compound, symmetry, method, remark, configurational energy (Fmm2 ordering taken as zero) [meV per atom]
WMo3N4, Pmm2, LAK, doubtful: it includes the strain energy of another functional's geometry, -2.300